Computed values

formula; space group; system; theory; remark; heat of formation [eV/atom]; experiment
tetragonal Nb2TlCsO7; P4/mmm, no. 123; -; PBEsol; -; -2.04; -
tetragonal InTlTe2; -; -; PBE; doubtful: it includes the strain energy of another functional's geometry; -0.36; -
rhombohedral Al2In3As2Sb3; R3m, no. 160; -; MS2; doubtful: it includes the strain energy of another functional's geometry; -0.16; -
ScGaN2; R-3m; -; PBEsol; -; -1.13; -
monoclinic MnMgO2; Cm, no. 8; -; PBE; not the ground state; -1.90; -
tetragonal MoWO6; P4/nmm, no. 129; -; LAK; doubtful: it includes the strain energy of another functional's geometry; -2.27; -
PtNiCuAl3; P4mm; -; r²SCAN; doubtful: it includes the strain energy of another functional's geometry; -0.63; -
monoclinic HfSSe; P2/m, no. 10; -; optB88-vdW; -; -1.63; -
trigonal Sn2CGe; P3m1, no. 156; -; PBEsol; -; 0.68; -
trigonal WSiC2; P3m1, no. 156; -; r²SCAN; doubtful: it includes the strain energy of another functional's geometry; 0.17; -
B8 AlAs; -; -; r²SCAN; -; -0.32; AlAs (F-43m): formation enthalpy = -116.3 kJ/mol, or -0.6027 eV/atom (298.15 K)
cubic Pt2CoFe; Fm-3m, no. 225; -; PET-OMat-S (machine-learned potential); not the ground state; -0.01; -
Sr2Bi2O5; P21/c; -; SCAN; doubtful: it includes the strain energy of another functional's geometry; -2.10; -
rhombohedral Ga3BSb4; R3m, no. 160; -; SCAN; doubtful: it includes the strain energy of another functional's geometry; 0.09; -
cubic BiPtLu; P-43m, no. 215; -; PET-OMAD-S (machine-learned potential); -; -0.76; -
trigonal Ge2Au2Te5; P-3m1, no. 164; P-3m1 site ordering, fraction of unlike pairs = 0%; PET-MAD-S 1.6 (machine-learned potential); -; 0.00; -
tetragonal B7N6P; I-4m2, no. 119; -; PBE; doubtful: it includes the strain energy of another functional's geometry; -0.84; -
orthorhombic MgGeO2; Amm2, no. 38; -; MACE-MPA-0 (machine-learned potential); -; -1.86; -
FeCo2Ni; P3m1; -; r²SCAN; doubtful: it includes the strain energy of another functional's geometry; 0.01; -
HfTiSn2O8; I-42m; -; MACE-MPA-0 (machine-learned potential); -; -2.53; -
trigonal Sc2InN3; P-3m1, no. 164; -; MACE-MPA-0 (machine-learned potential); -; -1.19; -
hexagonal ScB5N6; P-6m2, no. 187; -; PBE+D3(BJ); -; -0.09; -
rhombohedral Si5C4Sn; R3m, no. 160; -; rev-vdW-DF2; -; 0.11; -
rhombohedral TiZrMn2O6; R3, no. 146; -; revPBE; doubtful: it includes the strain energy of another functional's geometry; -2.27; -
tetragonal TaAlO4; I4_1md, no. 109; -; PBEsol; -; -2.99; -
tetragonal CuSbN2; I-42d, no. 122; -; PET-MAD-S 1.6 (machine-learned potential); -; 0.50; -
tetragonal Al8Ni3Co; P4/mmm, no. 123; -; PBE; doubtful: it includes the strain energy of another functional's geometry; -0.39; -
tetragonal ZrS2; P4_2/nmc, no. 137; -; r²SCAN; -; -1.58; ZrS2 (hexagonal, P-3m1): formation enthalpy = -577.4 kJ/mol (298 K)
15R-SiC; R3m, no. 160; -; PBE; -; -0.27; formation enthalpy = -65.6 kJ/mol (15R, 298 K)
tetragonal LiInO; P-42m, no. 111; -; r²SCAN; -; -1.03; -
rhombohedral ZrAl2PbO6; R32, no. 155; -; SCAN; -; -2.90; -
CuPt-ordered In2AsSb; R3m, no. 160; -; PET-OMat-S (machine-learned potential); -; -0.15; -